Simulation summary

Calculations on Ta1 W2 (Fd3̄m) with r2SCAN yield a density of 17.59 g/cm³, an energy above the lowest-energy combination of other phases of 185 meV atom⁻¹, an E_coh of 7.90 eV/atom and a N(E_F) of 0.74 per eV per atom.

With r2SCAN, we obtain for Hf2VN4 (P-1) a density of 8.82 g/cm³, an energy above the lowest-energy combination of other phases of 107 meV atom⁻¹, an E_coh of 6.75 eV/atom and a N(E_F) of 0.19 per eV per atom.

With r2SCAN, we obtain for Fe12 N3 Pd4 (P4/mmm) a density of 8.49 g/cm³, an energy above the lowest-energy combination of other phases of 15 meV atom⁻¹, an E_coh of 4.68 eV/atom and a N(E_F) of 0.53 per eV per atom.

With r2SCAN, we obtain for Cs2PtF6 (P-3m1) a density of 5.67 g/cm³, an energy above the lowest-energy combination of other phases of -70 meV atom⁻¹ and an E_coh of 3.77 eV/atom.